How well do first-principles methods describe Ho3Fe5O12 (Ia-3d)?

Density
- measured: 6.76 g/cm³ (garnet)
- measured: 6.77 g/cm³ (garnet, X-ray density)
- calculated, r2SCAN+U: 6.82 g/cm³